Computed values

Q: What does HSE06-D3(BJ)//r²SCAN+rVV10 give for the etch step (*GeH)(*Si)2Si(OH) + H2O(g) + H2O(g) → (*Si)2Si(OH)2 + *GeH2 + H2O(g) (H2O breaking the Si-Ge dimer bond, with a second H2O as the proton's relay) on Si0.5Ge0.5(100)-(2×1), with one H on each dimer atom (at the Si that starts bonded to O at 1.66, Si at 2.35, Si at 2.36 and Ge at 2.47 Å, whose 2.47 Å bond breaks, 1.22 nm² cell) (remark: not checked against measurements; one random arrangement of the alloy)?
A: The combined adsorption energy E_ads of both molecules in the pre-reaction complex (negative if favourable) is -0.83 eV, the reaction energy ΔEr (free reactants → free products) is -0.89 eV, the ΔE (separated reactants → adsorbed products) is -1.18 eV and the desorption energy E_des of the volatile product is 0.29 eV.

Task: estimate the RPBE//r²SCAN+rVV10 result for the etch step (*N)2(*NH)SiF + HF(g) + H2O(g) → (*N)2SiF2···*NH2 + H2O(g) (HF adding across the Si-N back bond (to *NH), with H2O as the proton's relay; biaxially strained by +4%) on β-Si3N4(0001) slab capped with 6.0 NH2/nm² and 6.0 NH/nm² (periodic slab with a lateral area of 1.62 nm²) (remark: not checked against measurements).
Answer: combined adsorption energy E_ads of both molecules in the pre-reaction complex (negative if favourable) -0.66 eV

Task: estimate the HSE06-D3(BJ)//r²SCAN+rVV10 result for the etch step (*O)2SiF2 + HF(g) + H2O(g) → (*O)SiF3 + *OH + H2O(g) (HF breaking the Si-O back bond, with H2O as the proton's relay) on F-terminated α-quartz SiO2(0001) (9.7 F/nm²) (periodic slab with a lateral area of 1.44 nm²) (remark: not checked against measurements).
Answer: combined adsorption energy E_ads of both molecules in the pre-reaction complex (negative if favourable) -0.72 eV, reaction energy ΔE at the most favourable site found (isolated reactants to isolated products) -0.28 eV and ΔE (separated reactants → adsorbed products) -0.48 eV

Task: estimate the rev-vdW-DF2//r²SCAN+rVV10 result for the etch step *Al + *NH + HF(g) + HF(g) → *Al-F + *NH-H + HF(g) (HF splitting its H-F bond over Al and NH, with a second HF as the proton's relay) on slab of AlN(10-10) with one OH adsorbed at each top-layer Al site and one H at each top-layer N site (periodic slab with a lateral area of 0.93 nm²) (remark: not checked against measurements; the surface is metastable, as it has a lower form).
Answer: combined adsorption energy E_ads of both molecules in the pre-reaction complex (negative if favourable) -1.47 eV

Task: estimate the HSE06-D3(BJ)//r²SCAN+rVV10 with a ωB97M-V cluster correction result for the etch step (*Ge)SiH2Cl + HF(g) + H2O(g) → *GeH + H2O(g) + SiH2ClF(g) (HF breaking the last Si-Ge back bond, with H2O as the proton's relay) on Ge(111) surface with each topmost Ge atom bonded to one H atom (periodic slab with a lateral area of 1.25 nm²) (remark: not checked against measurements).
Answer: combined adsorption energy E_ads of both molecules in the pre-reaction complex (negative if favourable) -0.71 eV, reaction energy ΔEr (free reactants → free products) -0.89 eV, ΔE (separated reactants → adsorbed products) -1.39 eV and energy change on desorption of both gaseous product molecules 0.50 eV

Task: estimate the rev-vdW-DF2//r²SCAN+rVV10 result for the etch step (*Si)3CH + HF(g) + HF(g) → (*Si)3CF + HF(g) + H2(g) (HF replacing H, with a second HF as the proton's relay) on (000-1) face of 4H-SiC with one hydrogen atom bonded to every surface carbon atom (periodic slab with a lateral area of 0.98 nm²) (remark: not checked against measurements; on the hexagonally stacked one of this polytype's two terraces).
Answer: combined adsorption energy E_ads of both molecules in the pre-reaction complex (negative if favourable) -0.50 eV and reaction energy ΔEr (free reactants → free products) 1.25 eV

Q: What does r²SCAN+rVV10 give for the etch step (*NH)(*O)SiF2 + HF(g) + HF(g) → (*NH)SiF3 + *OH + HF(g) (HF breaking the Si-O back bond, with a second HF as the proton's relay; once the site has reacted with 1 HF) on NH2/OH/NH-terminated a-Si2N2O (1.7, 3.4 and 3.4 groups/nm², respectively) (the Si atom with initial neighbours F 1.58 Å, F 1.60 Å, O 1.62 Å, N 1.68 Å, cleaving its 1.62 Å bond, 1.18 nm² slab cell) (remark: not checked against measurements; a proton is already shared or passed in the adsorbed state; one patch of a glass that a learned potential made; one site of one small amorphous model; the surface is metastable, as it has a lower form)?
A: The combined adsorption energy E_ads of both molecules in the pre-reaction complex (negative if favourable) is -1.75 eV.

Task: estimate the HSE06-D3(BJ)//r²SCAN+rVV10 with a ωB97M-V cluster correction result for the etch step (*Si)2(*SiH)Si(NH2) + HF(g) + H2O(g) → (*Si)(*SiH)SiF(NH2) + *SiH + H2O(g) (HF breaking the Si-Si back bond, with H2O as the proton's relay) on NH2/H-terminated Si(100)-(2×1) (one of each per dimer, all NH2 on one side of the row) (periodic slab with a lateral area of 1.18 nm²) (remark: not checked against measurements).
Answer: combined adsorption energy E_ads of both molecules in the pre-reaction complex (negative if favourable) -1.28 eV